Computed values

wurtzite ZnO (space group P63mc), Rh on Zn's site, charge +1, spin 1, about C3v symmetry, nucleus: Zn with 4 O at 1.96 to 1.97 Å, 3.34 Å from the atom with the most spin, mean of 6 alike; hybrid DFT (HSE06); quadrupole coupling eQVzz/h of ⁶⁷Zn: 6.17 MHz; field-gradient asymmetry η: 0.21; net spin on the atom (in its Voronoi cell): 0.006 electrons; net p spin on the atom (in its PAW sphere): 0.001 electrons; net d spin on the atom (in its PAW sphere): 0.005 electrons
sapphire (Al$_{2}$O$_{3}$), Zn$_{Al}$–V$_{Al}$ pair, charge -2, spin 1, about C1 symmetry, nucleus: Zn with 6 O at 1.93 to 2.20 Å, part of the defect, 3.75 Å from the atom with the most spin; r2SCAN on HSE06 geometries; quadrupole coupling eQVzz/h of ⁶⁷Zn: 17.6 MHz; net spin on the atom (in its Voronoi cell): 0.044 electrons
AlN, Zn$_{Al}$–Zr$_{Al}$ pair, charge +1, spin 1/2, about Cs symmetry, nucleus: Zn with 4 N at 1.96 to 2.18 Å, part of the defect, 2.18 Å from the atom with the most spin; r2SCAN on HSE06 geometries; quadrupole coupling eQVzz/h of ⁶⁷Zn: 46.8 MHz; net spin on the atom (in its Voronoi cell): 0.057 electrons